Simulation summary

Within DFT-PBEsol, the (10-11) Mg1 Zr2 surface (C2/m) (10.9 Å thick film) is found to have a surface energy of 1.4 J/m2.

Within r2SCAN+SOC, the (010) ordered Hg0.2Zn0.8S0.4Te0.6 surface (Cm) (4.1 Å thick film) (remark: doubtful: it includes the strain energy of another functional's geometry) is found to have a surface energy of 0.2 J/m2.

Within BLYP, the (101) Au1 In4 Rh1 surface (P4/mmm) (11.1 Å thick film) (remark: doubtful: it includes the strain energy of another functional's geometry) is found to have a surface energy of 0.4 J/m2.

The (311) face of purple plague (AuAl2) (Fm-3m) (16.3 Å thick film) was studied in DFT-HSE06 (remark: doubtful: it includes the strain energy of another functional's geometry), where its surface energy equals 1.6 J/m2.

Within SevenNet-l3i5 (machine-learned potential), the (101) Fe1 Hf4 Si1 surface (P4/mcc) (8.2 Å thick film) is found to have a surface energy of 1.5 J/m2.

Within optPBE-vdW, the (10-10) hexagonal GdPdAl surface (6.2 Å thick film) (remark: doubtful: it includes the strain energy of another functional's geometry) is found to have a surface energy of 1.3 J/m2.

Within r2SCAN+rVV10, the (100) surface of FePdP (P4/nmm) (5.4 Å film) is found to have a surface energy of 1.6 J/m2.

The (311) face of Pt (platinum) (9.5 Å thick film) was studied in EAM (force field), where its surface energy equals 1.8 J/m2. Measurements on Pt (Fm-3m) find a mean surface energy of 2.28 J/m² (solid at melting point).

the (100) Al3 As2 P1 surface (C2) (11.9 Å thick film) was studied in HISS (remark: doubtful: it includes the strain energy of another functional's geometry), where its surface energy equals 1.0 J/m2.

Within DFT-PBEsol, the (110) ordered Ba2.5Ca0.5Mg2 surface (P4/mmm) (12.2 Å thick film) is found to have a surface energy of 0.5 J/m2.

Within HISS+SOC, the (010) Mo1 Ta2 Ti1 surface (Immm) (4.6 Å thick film) (remark: doubtful: it includes the strain energy of another functional's geometry) is found to have a surface energy of 2.7 J/m2.

The (001) surface of Au5Ag6Cu (Immm) (18.1 Å film) was studied in EAM (force field), where its surface energy equals 1.1 J/m2.

Within DFT (LDA), the (100) ordered In0.8Ga0.2As0.4Sb0.6 surface (Imm2) (8.9 Å thick film) (remark: doubtful: it includes the strain energy of another functional's geometry) is found to have a surface energy of 0.5 J/m2.

Within DFT-PBEsol, the (311) surface of L12 FePd3 (Pm-3m) (6.9 Å film) is found to have a surface energy of 2.0 J/m2.

the (010) Ir3 La1 Mg3 Y2 surface (Amm2) (12.5 Å thick film) was studied in mBEEF (remark: doubtful: it includes the strain energy of another functional's geometry), where its surface energy equals 1.3 J/m2.

Within PET-OMAD-S (machine-learned potential), the (100) Au1 Ba2 Se1 surface (Cmcm) (11.3 Å thick film) is found to have a surface energy of 0.5 J/m2.